Computed values

Formula & Space group & System & Theory & Remark & Result \\
\hline
near-interfacial V_O in Si0.75Ge0.25(001)/SiO2/HfO2 (Si0.75Ge0.25 pseudomorphic to Si) & - & 0.9 Å into the amorphous SiO2 from interface 1, the upper (001) face of Si0.75Ge0.25 against SiO2, at a site bonded to 2 silicon atoms & r²SCAN & one site in one model; shallow levels aren't counted & equilibrium defect charge state across the full band gap of Si0.75Ge0.25 0.00 e \\
boron nitride (BN) & - & recoiling N atom, hexagonal BN structure, bonded to 3 B, 192-atom cell at 0 K, at r2SCAN+rVV10's lattice, kicked about 3° off [10-10], 57° from pointing at a bonded neighbour, on a line that passes 0.1 Å from the B atom 2.9 Å ahead, one trajectory after a recoil of 32.6 eV & r²SCAN & not checked against measurements & highest potential energy of any trajectory frame, referenced to the ideal crystal 24.93 eV \\
Si dangling bond (backed by two O and one Si) with added CH3 near the interface of SiO2 on Si(110) & - & z = 1.4 Å into amorphous SiO2, with z = 0 at interface 1 & HISS & one site in one model; the site was built around H, so may be tight; a lower structure may be missing; not checked against measurements & BE relative to a free CH3 radical (positive = bound), charge state 0 initial and final 3.27 eV; E_b(CH3) relative to the isolated CH3 radical, E_b > 0 if bound, E_F = E_V of Si 2.50 eV; CH3 binding energy vs. the free radical, positive when bound, E_F at Si mid-gap 3.20 eV; E_b relative to an isolated CH3 radical (positive if bound), E_F at the conduction-band minimum of Si 3.27 eV \\
Al2Ti & Cmmm & interstitial N next to a vacancy of Ti, with the a axis shorter than b & r²SCAN & - & relaxation volume V_rel calculated with a supercell of 216 lattice sites 0.2 Å3; minimum interatomic distance between the defect atom and Al 1.98 Å; N–vacancy-centre distance 2.19 Å; Bader charge on the N point-defect atom -2.39 e \\
tetragonal molybdenum disilicide (MoSi2) & I4/mmm & dissolved Nb, element-rich limits at μ_i = μ_i(pure element) or where a vacancy formation energy reaches zero, other compounds neglected & optB86b-vdW on r²SCAN geometries & not checked against measurements; may not be converged with the cell's size; this route is in doubt & equilibrium interstitial diffusion activation energy Q in the Mo-rich limit, measured from its lowest-energy site 8.21 eV; equilibrium interstitial diffusion activation energy Q in the Si-rich limit, measured from its lowest-energy site 9.59 eV \\
polar orthorhombic (Pca21) ZrO2 with La on 12.5% of the cation sites and W on 6.25% of the cation sites & - & stress-free, one quasi-random Zr26La4W2O64 cell & r²SCAN+rVV10 & - & mean static k value at fixed strain 29.6; ε_aa(0) at fixed strain, a being the long axis 23.1; constant-strain static dielectric constant, b-axis component 32.9; static dielectric tensor component ε_33 at fixed strain, with 3 along the polar axis c 32.7 \\
a free-standing (0001) film of 7 cation layers cut from wurtzite (P63mc) AlN & - & 2×2 cell, with 3 × (OH⁻ added on the positive face and H⁺ added on the negative face), doped with 1 Ga for Al per 33 Å² cell, dopants in the outermost cation layer at the polarization's negative face & LDA on r²SCAN+rVV10 geometries & not checked against measurements & solution energy (taking up wurtzite GaN and giving off wurtzite AlN) -0.074 eV per Ga \\
zinc(II) oxide (ZnO) & - & Ir_Zn defect, charge 0, spin 3/2, about C3v symmetry, nucleus: O with 3 Zn at 1.96 to 1.97 Å and 1 Ir at 2.15 Å, 2.15 Å from the atom with the most spin, mean of 3 alike & HSE06 & - & ¹⁷O isotropic hyperfine coupling constant -21.9 MHz; axial component of the ¹⁷O hyperfine tensor, (A∥ − A_iso)/2 -3.66 MHz; ¹⁷O NQCC -1.39 MHz; η 0.00; integrated spin magnetization in the atom's Voronoi volume 0.148 electrons; spin-up minus spin-down s occupation in the atom's PAW sphere 0.008 electrons \\